Calculated properties

r2SCAN+U predicts that Fe3Pa(BO3)4 (P1) has a hole effective mass along [100] of 34 mₑ.
r2SCAN+rVV10 gives NpBrCl4 (P-1) a mh* (8° from c*) of 3.6 mₑ, a hole mass mh at 24° off the b-axis of 7.9 mₑ and a valence-band hole effective mass at an angle of 3° to a of 22 mₑ.